Calculated properties

Y2O2BrI in P4mm, neutral Br vacancy, 48-atom cell, from the pure elements by r²SCAN+D3(BJ) → formation energy 4.65 eV
NbMoSn2S8 in Pmm2, neutral Mo on the Sn site (Mo_Sn) (site 1 of 2), 24-atom cell, from the pure elements by DFT-HSE06 (remark: doubtful: it includes the strain energy of another functional's geometry) → formation energy -1.73 eV